According to r2SCAN ΔSCF on r2SCAN+rVV10 geometries, a surface Mo atom (bonded to 10 Mo, and to F of the adsorbate; 0.1 Å above the adsorbate-free surface's top heavy atom) beside intact adsorbed HF on adsorbate-free Mo (110) facet (areal coverage of 0.89 per square nanometer) (remark: its lab check passed, but had no case like this; at best metastable, as a reacted form is lower) has a core-level Mo 3d5/2 binding energy (from the Fermi level, calibrated to one measured line) of 227.83 eV, a core-level Mo 3d5/2 binding-energy shift (relative to the substrate's own line) of -0.07 eV, an initial-state part of the Mo 3d5/2 shift (relative to the substrate's own line) of 0.08 eV and a final-state (screening) part of the Mo 3d5/2 shift (relative to the substrate's own line) of -0.15 eV.